Sr2MgRh4Ge3 [P-4m2], neutral Ge vacancy (5-fold site), 30-atom cell, from the pure elements | optPBE-vdW (remark: doubtful: it includes the strain energy of another functional's geometry) | defect formation enthalpy ΔH<sub>f</sub> 2.84 eV
BiGaO3 [Cm], neutral Ga-on-Bi antisite, 30-atom cell, from the pure elements | r²SCAN | defect formation enthalpy ΔH<sub>f</sub> -0.06 eV
L21 HfCo<sub>2</sub>Al, neutral Co<sub>Al</sub>, supercell size: 32 atoms, reference: pure elements | GGA-PBEsol | defect formation enthalpy ΔH<sub>f</sub> 2.27 eV
LaNiRuGe<sub>2</sub> [I-4m2], neutral Ge<sub>Ni</sub>, supercell size: 25 atoms, reference: pure elements | vdW-DF2 (remark: doubtful: it includes the strain energy of another functional's geometry) | defect formation enthalpy ΔH<sub>f</sub> 2.36 eV
Y<sub>2</sub>Ni<sub>2</sub>O<sub>7</sub> [Fd-3m], neutral O<sub>i</sub>, supercell size: 44 atoms, reference: pure elements | GGA-PBEsol | defect formation enthalpy ΔH<sub>f</sub> 1.72 eV
KTiPSe5 [P-1], neutral K interstitial, 32-atom cell, from the pure elements | r²SCAN | defect formation enthalpy ΔH<sub>f</sub> -1.69 eV
PtAs [P-3m1], neutral V<sub>As</sub>, As-rich case, periodic cell with 36 atoms | GGA-PBEsol | defect formation enthalpy ΔH<sub>f</sub> 2.76 eV
HfZr<sub>12</sub>Al<sub>3</sub> [P4/mmm], neutral V<sub>Zr</sub> (site 2 of 5), supercell size: 32 atoms, reference: pure elements | rMS-RPBEl (remark: doubtful: it includes the strain energy of another functional's geometry) | defect formation enthalpy ΔH<sub>f</sub> 2.05 eV
Ti<sub>3</sub>Ta<sub>3</sub>Si<sub>4</sub> [C2], neutral V<sub>Ti</sub> (site 2 of 2), supercell size: 30 atoms, reference: pure elements | r²SCAN | defect formation enthalpy ΔH<sub>f</sub> 3.93 eV
Li2CrF6 [P42/mnm], neutral Cr vacancy, 36-atom cell, from the pure elements | r²SCAN (remark: doubtful: it includes the strain energy of another functional's geometry) | defect formation enthalpy ΔH<sub>f</sub> 17.17 eV
CaMg<sub>6</sub>Cu<sub>6</sub> [P6/mmm], neutral V<sub>Mg</sub> (12-fold site), supercell size: 39 atoms, reference: pure elements | r²SCAN (remark: doubtful) | defect formation enthalpy ΔH<sub>f</sub> 0.10 eV
Si<sub>2</sub>GeSn [P3m1], neutral Sn<sub>Ge</sub> (next to 1 Si and 3 Sn), supercell size: 36 atoms, reference: pure elements | OFR2 (remark: doubtful: it includes the strain energy of another functional's geometry) | defect formation enthalpy ΔH<sub>f</sub> 0.49 eV